Relaxed structures from a DFT study of the reaction Ni(CH2CHCH2)2* → Ni(CH2CHCH2)(CH2CCH2)* + H* on Ni-terminated δ-Ni2Si(100) (axes b < a < c) precovered with 7.6 H per nm²

They can include metastable forms and reference structures, such as a clean host or a free molecule. Learned potentials proposed many of the starting structures, and made any amorphous part.

A slab (H8Ni48Si24), relaxed in rev-vdW-DF2 with the first 32 atoms held:
80
Lattice="10.2355 0 0 -0.551 10.2207 0 0 0 25" pbc="T T F"
Ni 0.311 1.679 6
Ni 7.85 4.234 6
Ni 5.154 6.789 6
Ni 2.457 9.344 6
Ni 4.737 0.949 6.646
Ni 2.041 3.504 6.646
Ni 9.58 6.059 6.646
Ni 6.883 8.614 6.646
Si 9.008 0.055 6.872
Si 6.311 2.61 6.872
Si 3.615 5.165 6.872
Si 0.918 7.72 6.872
Si 2.542 1.332 7.232
Si -0.155 3.887 7.232
Si 7.384 6.443 7.232
Si 4.687 8.998 7.232
Ni 8.507 2.226 7.459
Ni 5.81 4.782 7.459
Ni 3.114 7.337 7.459
Ni 0.417 9.892 7.459
Ni 6.777 0.401 8.104
Ni 4.081 2.956 8.104
Ni 1.384 5.511 8.104
Ni 8.923 8.067 8.104
Ni 0.762 2.154 8.508
Ni 8.3 4.709 8.508
Ni 5.604 7.264 8.508
Ni 2.907 9.819 8.508
Ni 9.268 0.329 9.154
Ni 6.571 2.884 9.154
Ni 3.874 5.439 9.154
Ni 1.178 7.994 9.154
Si 4.995 1.208 9.307
Si 2.285 3.786 9.329
Si 9.845 6.337 9.409
Si 7.145 8.877 9.357
Si 8.754 2.49 9.742
Si 6.063 5.026 9.724
Si 3.358 7.599 9.773
Si 0.654 10.147 9.78
Ni 2.787 1.605 9.933
Ni 0.071 4.153 9.977
Ni 7.632 6.674 9.971
Ni 4.937 9.244 9.985
Ni 9.353 8.499 10.521
Ni 7.274 0.868 10.568
Ni 4.526 3.469 10.573
Ni 1.811 6.025 10.564
Ni 5.197 6.709 11.003
Ni 2.51 9.416 11.027
Ni 0.257 1.714 11.061
Ni 7.782 4.167 11.051
Ni 4.735 0.956 11.517
Ni 2.019 3.464 11.553
Ni 6.832 8.566 11.593
Ni 9.5 5.951 11.689
Si 6.267 2.564 12.075
Si 3.551 5.109 12.147
Si 8.403 10.194 12.146
Si 0.9 7.668 12.185
Ni 0.396 9.865 12.199
Si 2.532 1.317 12.29
Si -0.154 3.799 12.306
Si 7.269 6.417 12.282
Ni 3.136 7.336 12.26
Si 4.692 9.028 12.366
Ni 8.461 2.169 12.612
Ni 5.759 4.723 12.623
Ni 6.759 0.409 12.948
Ni 4.065 2.939 12.944
Ni 1.381 5.462 12.884
Ni 8.908 8.002 12.87
H 8.965 6.405 13.245
H 3.852 8.046 13.491
H 9.308 3.081 13.622
H 6.609 5.636 13.627
H 3.135 1.907 13.786
H 7.67 1.446 13.857
H 5.051 3.905 13.86
H 5.239 9.781 13.868
